Simulation summary

| compound | symmetry | method | conduction-band effective mass [m0] |
|---|---|---|---|
| orthorhombic MgMnGeO4 | Imma, orthorhombic | r2SCAN+U | 0.36 |
| monoclinic SrSn2S3 | P2_1/c, monoclinic | r2SCAN+rVV10 | 0.37 |
| monoclinic Ca2MnIrO6 | P2_1/m, monoclinic | r2SCAN+U | 2.20 |
| triclinic C7H10ClN3O3S | P-1, triclinic | r2SCAN+rVV10 | 13.00 |
| tetragonal Ba3InSe4Cl | I4/mcm, tetragonal | r2SCAN+rVV10 | 0.51 |
| monoclinic Li3Ba2USe6 | C2/m, monoclinic | r2SCAN+rVV10 | 10.00 |
| monoclinic BaBiAlO4 | P2_1/m, monoclinic | r²SCAN | 0.91 |
| tetragonal FrLiMnS2 | I-4m2, tetragonal | r2SCAN+rVV10 | 1.90 |
| rhombohedral Ba2NdSbO6 | R-3, rhombohedral | r²SCAN | 0.49 |
| C2H7BaO8P | P21/c | r2SCAN+rVV10 | 12.00 |
| triclinic CsFeHfS3 | P-1, triclinic | r²SCAN | 1.60 |
| NASICON-type RbTi2(PO4)3 | - | r²SCAN | 9.80 |
| trigonal TlCeMo2O8 | P-3m1, trigonal | r2SCAN+U | 2.00 |
| Co2InBr8 | C2/m | r2SCAN+U+rVV10 | 1.90 |
| trigonal LiBaScF6 | P-31c, trigonal | r²SCAN | 48.00 |
| monoclinic Tl3TmSc2Se6 | C2/m, monoclinic | r2SCAN+rVV10 | 1.10 |
| trigonal Cs2Pb2Ti2O7 | P-3m1, trigonal | r²SCAN | 0.84 |
| monoclinic Cs2Cu2GeBr6 | C2/m, monoclinic | r2SCAN+rVV10 | 0.24 |
| kyawthuite (bismuth antimonate) | - | r²SCAN | 0.59 |
| cubic NbMnCoAl | F-43m, cubic | r²SCAN | 1.70 |
| trigonal PbInIO6 | P312, trigonal | r²SCAN | 0.55 |
| tetragonal RaGa2Te4 | I422, tetragonal | r2SCAN+rVV10 | 0.26 |
| monoclinic silicon(IV) sulfide | C2, monoclinic | r2SCAN+rVV10 | 0.84 |
| monoclinic Tl3LaTm2Te6 | C2/m, monoclinic | r2SCAN+rVV10 | 0.70 |
| cubic KTl2GaF6 | Fm-3m, cubic | r²SCAN | 0.53 |
| monoclinic silver plumbite | C2/c, monoclinic | r²SCAN | 0.57 |
| rhombohedral Mg2AsI | R-3m, rhombohedral | r2SCAN+rVV10 | 0.28 |
| triclinic Bi6GaNb3O18 | P1, triclinic | r²SCAN | 1.00 |
| cubic Rb8Ga5H15 | Fd-3, cubic | r²SCAN | 1.90 |
| monoclinic C6H3Cl2OTl | P2_1/c, monoclinic | r2SCAN+rVV10 | 2.00 |
| half-Heusler HfPtGe | - | r²SCAN | 0.98 |
| orthorhombic Ge2S3 | Pnma, orthorhombic | r2SCAN+rVV10 | 0.66 |